1. L12 Ni₃Pd: PBE (remark: doubtful: it includes the strain energy of another functional's geometry) energy of mixing from Ni and Pd in the Fm-3m structure 29.58 meV/atom